r2SCAN predicts that an In atom (with a share of the trapped electrons; neighbours O at 2.14, 2.22 and 2.27 Å; nearest metal Ga at 3.00 Å; 1.71 Å from the defect) at an O vacancy holding one H (charge -1; as H on metal; the missing O was bonded to 2 In, 1 Ga and 1 Zn; nearest metals In at 1.7 Å, Ga at 2.0 Å, In at 2.4 Å, Zn at 2.7 Å and Zn at 3.4 Å) in a-InGaZnO4 at a low density of 4.75 g/cm³ (remark: such values missed their lab check, which had only other elements; a learned potential made the glass; it may ionize in a larger cell; metals trap two of the electrons, and in HSE06 such forms are almost never as stable as charge +1; the sign means little, as η is near 1) has a C_Q(¹¹⁵In) of 310 MHz and an asymmetry parameter η of the electric field gradient tensor of 0.91. r2SCAN predicts that an In atom (with a share of the trapped electrons; neighbours O at 2.04, 2.17, 2.27, 2.39 and 2.56 Å; nearest metal Ga at 2.90 Å; 1.94 Å from the defect) at an O vacancy (charge 0; the missing O was bonded to 3 In and 1 Ga; nearest metals Ga at 1.7 Å, In at 1.9 Å, In at 2.4 Å, In at 2.9 Å and In at 3.5 Å) in a-In–Ga–Zn–O with cation ratio In:Ga:Zn = 10:1:1 (remark: a learned potential made the glass) has a number of s electrons gained within the atom's sphere on introducing the defect of 0.06.